We ran HSE06 hybrid DFT on a (010)-oriented slab of CdNiF4 (about 10 Å thick ({110} on the underlying tetragonal axes), with Cl for the outermost F) and found that its largest on-site spin moment is 1.796 Bohr magnetons.
When the neutral point defect Mg_Pd (site 1 of 4) in Mg2Pd9Au (P4/mmm) (24-atom cell, from the pure elements) is calculated with r2SCAN meta-GGA, the formation energy E_f is -1.63 eV.